Simulation summary

- Sc3Te2Se2 (C2/m): r²SCAN+rVV10 average Bader volume of Sc 11.4 Å^3, average Bader volume of Te 39.8 Å^3, average Bader volume of Se 32.6 Å^3
- orthorhombic HfTiN (Pmn21): r2SCAN meta-GGA heat of formation -1.36 eV atom⁻¹
- NaDyCu2F8 (I422): r2SCAN meta-GGA mean atomic volume 12.2 Å³/atom
- tetragonal Li2CaTiO4 (I-42m): r2SCAN meta-GGA average Bader volume of Li 3.0 Å^3, average Bader volume of Ca 12.0 Å^3, average Bader volume of Ti 7.8 Å^3, average Bader volume of O 15.7 Å^3